Calculated properties

1. tungsten (110) surface with adsorbed O from an O2 exposure of 3 × 10⁻⁶ Torr·s at 350 K: PET-MAD (a learned potential) chemisorption energy of the last oxygen atoms added -4.42 eV, adsorption energy averaged over all adsorbed O atoms -4.85 eV
2. rhodium (111) surface with adsorbed O from an O2 exposure of 5 × 10⁻⁶ Torr·s at 300 K: the mean of r2SCAN and BEEF-vdW chemisorption energy of the last oxygen atoms added -1.83 eV, adsorption energy averaged over all adsorbed O atoms -1.89 eV
3. O_ads on Pt(111) covered with one monolayer of Rh and then dosed with 3 L of O2 at 350 K: the mean of r2SCAN and BEEF-vdW chemisorption energy of the last oxygen atoms added -1.99 eV, adsorption energy averaged over all adsorbed O atoms -2.44 eV
4. platinum (111) surface with adsorbed O from an O2 exposure of 30 × 10⁻⁶ Torr·s at 700 K: BEEF-vdW (VASP) chemisorption energy of the last oxygen atoms added -0.955 eV, adsorption energy averaged over all adsorbed O atoms -0.951 eV
5. vanadium (110) surface with adsorbed O from an O2 exposure of 300 × 10⁻⁶ Torr·s at 250 K: PET-MAD (a learned potential) chemisorption energy of the last oxygen atoms added -3.83 eV, adsorption energy averaged over all adsorbed O atoms -5.56 eV
6. zirconium (0001) surface with adsorbed O from an O2 exposure of 3 × 10⁻⁶ Torr·s at 600 K: PET-MAD (a learned potential) chemisorption energy of the last oxygen atoms added -6.76 eV, adsorption energy averaged over all adsorbed O atoms -6.97 eV
7. oxygen on a monolayer of Pt on Ru(0001), after 300 L of O2 at 600 K: BEEF-vdW (VASP) chemisorption energy of the last oxygen atoms added -0.305 eV, adsorption energy averaged over all adsorbed O atoms -0.247 eV
8. oxygen on a monolayer of Ru on Re(0001), after 30 L of O2 at 400 K: PET-MAD (a learned potential) chemisorption energy of the last oxygen atoms added -1.97 eV, adsorption energy averaged over all adsorbed O atoms -3.07 eV
9. aluminum (111) surface with adsorbed O from an O2 exposure of 10 × 10⁻⁶ Torr·s at 450 K: the mean of r2SCAN and BEEF-vdW (remark: a bulk oxide is more stable) chemisorption energy of the last oxygen atoms added -4.86 eV, adsorption energy averaged over all adsorbed O atoms -4.83 eV
10. silver (111) surface with adsorbed O from an O2 exposure of 300 × 10⁻⁶ Torr·s at 600 K: the mean of r2SCAN and BEEF-vdW (remark: a saddle wasn't confirmed) chemisorption energy of the last oxygen atoms added -0.35 eV, adsorption energy averaged over all adsorbed O atoms -0.422 eV
11. ruthenium (0001) surface with adsorbed O from an O2 exposure of 3 × 10⁻⁶ Torr·s at 400 K: PET-MAD (a learned potential) chemisorption energy of the last oxygen atoms added -3.40 eV, adsorption energy averaged over all adsorbed O atoms -3.48 eV
12. rhenium (0001) surface with adsorbed O from an O2 exposure of 1000 × 10⁻⁶ Torr·s at 250 K: the mean of r2SCAN and BEEF-vdW (remark: a saddle wasn't confirmed) chemisorption energy of the last oxygen atoms added -2.85 eV, adsorption energy averaged over all adsorbed O atoms -3.30 eV